YB4 (space group P4/mbm), P substituting for B (site 1 of 3), 1 in 32 by HSE -> substitutional energy 3.7 eV
ScGaAl (space group P-6m2), Ge substituting for Ga, 1 in 12 by r²SCAN (remark: doubtful) -> substitutional energy 0.3 eV
trigonal La3Al4Si6 (space group P-3m1, no. 164), Ba substitutional on La (6-fold site), 1 out of 12 by MACE-MPA-0 (machine-learned potential) -> substitutional energy 1.1 eV
trigonal molybdenum hemicarbide (space group P-31m, no. 162), N substitutional on C (site 1 of 2), 1 out of 9 by r²SCAN -> substitutional energy -0.6 eV
tetragonal RhNiCu6 (space group P4/mmm, no. 123), Li substitutional on Cu (next to 8 Cu and 4 Rh), 1 out of 24 by GGA-PBEsol -> substitutional energy -0.3 eV
tetragonal AgHg2AlS4 (space group I-42m, no. 121), Pb substitutional on Ag, 1 out of 5 by HSE (remark: doubtful: it includes the strain energy of another functional's geometry) -> substitutional energy 1.1 eV
tetragonal ZrNbRu2 (space group P4/mmm, no. 123), Ti substitutional on Zr, 1 out of 8 by r²SCAN -> substitutional energy -0.2 eV
monoclinic Nb2Tl5S4Br9 (space group C2/m, no. 12), In substitutional on Tl (6-fold site), 1 out of 10 by HSE -> substitutional energy 0.5 eV
Ti5Al2C3 (space group R-3m), Ru substituting for Al, 1 in 8 by HSE -> substitutional energy 1.6 eV
A15 triniobium aluminide, Fe substitutional on Nb, 1 out of 24 by r²SCAN -> substitutional energy 0.9 eV
orthorhombic Ca2AgZn3Sn4 (space group C222, no. 21), Ge substitutional on Sn (site 2 of 3), 1 out of 12 by GGA-PBEsol -> substitutional energy 0.0 eV
tetragonal LaCo4B4 (space group P4_2/n, no. 86), Lu substitutional on La, 1 out of 4 by PET-MAD-S 1.6 (machine-learned potential) -> substitutional energy -0.6 eV
cubic ScAg2In (space group Fm-3m, no. 225), Cu substitutional on Ag, 1 out of 16 by HSE -> substitutional energy 0.0 eV
YRuSi (space group P4/nmm), Ti substituting for Ru, 1 in 8 by r²SCAN+SOC -> substitutional energy 1.3 eV
tetragonal Sr3Ni4Cu4 (space group I-42m, no. 121), Y substitutional on Sr, 1 out of 9 by SG4 (remark: doubtful: it includes the strain energy of another functional's geometry) -> substitutional energy -0.7 eV
monoclinic Ti2B3 (space group C2/c, no. 15), C substitutional on B (site 3 of 3), 1 out of 30 by r²SCAN -> substitutional energy 0.5 eV
4Hb-TaSe2 (space group P63/mmc), Br substituting for Se (site 2 of 2), 1 in 32 by HSE06+D3(BJ) (remark: doubtful: the cells may differ in a second way, such as a distortion that only some of them made, so their differences needn't come from the stated change) -> substitutional energy -0.6 eV
monoclinic MgY6Ru5 (space group C2/m, no. 12), Pd substitutional on Ru (site 3 of 3), 1 out of 10 by r²SCAN -> substitutional energy -1.4 eV
wurtzite indium(III) phosphide, Li substitutional on In, 1 out of 18 by LDA (remark: doubtful: it includes the strain energy of another functional's geometry) -> substitutional energy 1.3 eV
cubic MoFe4Pt (space group F-43m, no. 216), Mn substitutional on Mo, 1 out of 4 by AM05 (remark: doubtful: it includes the strain energy of another functional's geometry) -> substitutional energy 1.6 eV
tetragonal lead diselenide (space group I4/mcm, no. 140), As substitutional on Se, 1 out of 16 by r²SCAN+rVV10 (remark: doubtful) -> substitutional energy 0.9 eV
tetragonal TiFePt2 (space group P4/mmm, no. 123), Ni substitutional on Fe, 1 out of 8 by optB88-vdW (remark: doubtful: it includes the strain energy of another functional's geometry) -> substitutional energy -0.2 eV
triclinic TaNb3Mo (space group P-1, no. 2), Bi substitutional on Ta, 1 out of 6 by BEEF-vdW (remark: doubtful: it includes the strain energy of another functional's geometry) -> substitutional energy 1.0 eV
Y3Ag2Al (space group P4/mmm), Pb substituting for Ag, 1 in 8 by MACE-MPA-0 (machine-learned potential) -> substitutional energy -0.2 eV